Computed values

| Formula | Space group | Case | Theory | Remark | Result |
|---|---|---|---|---|---|
| MgMn<sub>2</sub>Zn<sub>3</sub>Se<sub>6</sub> | P-62m | - | DFT (LDA) | - | density of electronic states g(E) within roughly 0.4 eV on either side of the Fermi level 0.154 states/eV per atom; spin polarisation near the Fermi level 9.33 %; largest local magnetic moment (spin contribution) 4.190 Bohr magnetons |
| CrFe<sub>4</sub>Rh | F-43m | - | DFT-PBEsol | doubtful | density of electronic states g(E) within roughly 0.4 eV on either side of the Fermi level 0.968 states/eV per atom; spin polarisation near the Fermi level 10.68 %; largest local magnetic moment (spin contribution) 2.178 Bohr magnetons |
| W<sub>2</sub>N<sub>3</sub> (ditungsten trinitride) | - | 2D sheet | hybrid DFT (HSE06) | - | density of electronic states g(E) within roughly 0.4 eV on either side of the Fermi level 0.265 states/eV per atom |
| MgZrPdZn | F-43m | neutral v<sub>Mg</sub>, 32-site supercell | DFT-PBEsol | - | density of electronic states g(E) within roughly 0.4 eV on either side of the Fermi level 0.528 states/eV per atom |
| TaPd<sub>2</sub> | Immm | Pb<sub>Pd</sub>, 1 in every 18 substituted | DFT-PBEsol | - | density of electronic states g(E) within roughly 0.4 eV on either side of the Fermi level 0.532 states/eV per atom |
| MgSc<sub>2</sub>Pt<sub>2</sub> | P4/mbm | neutral Pt<sub>i</sub>, 30-site supercell | DFT (r2SCAN) | - | density of electronic states g(E) within roughly 0.4 eV on either side of the Fermi level 0.598 states/eV per atom |
| Nb<sub>3</sub>Ag<sub>2</sub> | Fmmm | - | optB88-vdW | - | density of electronic states g(E) within roughly 0.4 eV on either side of the Fermi level 0.674 states/eV per atom |
| Co<sub>4</sub>NiCu | P-6 | Mn<sub>Cu</sub>, 1 in every 6 substituted | vdW-DF2 | - | density of electronic states g(E) within roughly 0.4 eV on either side of the Fermi level 1.131 states/eV per atom; spin polarisation near the Fermi level -52.12 %; largest local magnetic moment (spin contribution) 2.489 Bohr magnetons |
| Ti<sub>8</sub>C<sub>5</sub> | R-3m | Cl<sub>C</sub> (site 2 of 3), Cl doping level: 5% | WC | - | density of electronic states g(E) within roughly 0.4 eV on either side of the Fermi level 0.495 states/eV per atom |
| CoAl3 | P63/mmc | neutral Al-on-Co antisite, 32-atom cell | HSEsol | - | density of electronic states g(E) within roughly 0.4 eV on either side of the Fermi level 0.244 states/eV per atom |
| La<sub>4</sub>GeTe<sub>3</sub> | Cmmm | Se<sub>Te</sub> (site 2 of 2), 1 in every 12 substituted | DFT-PBEsol | - | density of electronic states g(E) within roughly 0.4 eV on either side of the Fermi level 0.465 states/eV per atom |
| Rh<sub>2</sub>AgZn<sub>3</sub> | Cmmm | neutral Ag<sub>Zn</sub> (14-fold site), 24-site supercell | vdW-DF3-opt1 | - | density of electronic states g(E) within roughly 0.4 eV on either side of the Fermi level 0.259 states/eV per atom |
| Ag<sub>2</sub>InSe<sub>2</sub>S | Cc | Sn<sub>In</sub>, 1 in every 6 substituted | DFT-PBEsol | - | density of electronic states g(E) within roughly 0.4 eV on either side of the Fermi level 0.448 states/eV per atom |
| B2 YZn | Pm-3m | Al<sub>Zn</sub>, 1 in every 16 substituted | DFT (r2SCAN) | - | density of electronic states g(E) within roughly 0.4 eV on either side of the Fermi level 0.759 states/eV per atom |
| AgCuAl<sub>2</sub> | P3m1 | In<sub>Al</sub> (next to 3 Ag and 9 Al), 1 in every 18 substituted | DFT (LDA) | - | density of electronic states g(E) within roughly 0.4 eV on either side of the Fermi level 0.302 states/eV per atom |
| pyrolusite (manganese dioxide) | - | neutral O<sub>i</sub>, 24-site supercell | DFT-PBEsol | - | density of electronic states g(E) within roughly 0.4 eV on either side of the Fermi level 0.335 states/eV per atom; net spin magnetisation per cell 0.006 Bohr magnetons; largest local magnetic moment (spin contribution) 2.073 Bohr magnetons |